Calculations on orthorhombic LaGdGa2Al6 [Amm2] with PBEsol+SOC yield a magnetic moment of 0.7 Bohr magnetons per atom.
Calculations on trigonal MgCdMn4Te6 [P3m1] with MS0 (remark: not the ground state) yield a magnetic moment of 1.7 Bohr magnetons per atom.
Calculations on orthorhombic NbVRh4Sn2 [Cmmm] with optPBE-vdW (remark: not the ground state) yield a magnetic moment of 0.2 Bohr magnetons per atom.
Calculations on tetragonal LaMnFeGe2 [I-4m2] (on the lattice of LaMnFeSi2) with MS1 (remark: doubtful: a control may not isolate what it is meant to, or may not be quite as described) yield a magnetic moment of 1.2 Bohr magnetons per atom.
Calculations on orthorhombic CoCuPd8 [Cmmm] (at 6 GPa) with GAM yield a magnetic moment of 0.4 Bohr magnetons per atom.
With DFT (PBEsol), we obtain for tetragonal MnAl2Te4 [I-42m] (+2.25% shear strain between [001] and [110]) a magnetic moment of 0.0 Bohr magnetons per atom.
With DFT-LDA, we obtain for tetragonal NbAg2Cu [P4/mmm] (remark: doubtful: a missing or small moment may come from starting with too little spin, or none) a magnetic moment of 0.0 Bohr magnetons per atom.
Calculations on hexagonal MoVS4 [P-6m2] with HISS yield a magnetic moment of 0.2 Bohr magnetons per atom.
With PBEsol+SOC, we obtain for tetragonal CoAgNi4Ga2 [I4/mmm] a magnetic moment of 0.2 Bohr magnetons per atom.
Calculations on ZrFe4Pd [F-43m] with r2SCAN meta-GGA yield a magnetic moment of 1.6 Bohr magnetons per atom.
With TASK, we obtain for orthorhombic MnFePt2Ni4 [C222] a magnetic moment of 1.4 Bohr magnetons per atom.
With DFT (PBEsol), we obtain for trigonal CdCo2O3 [P3m1] (remark: not the ground state) a magnetic moment of 1.0 Bohr magnetons per atom.